First-principles data

* Ta5W4B2 (Cmmm), (111) surface: r2SCAN meta-GGA work function 4.68 eV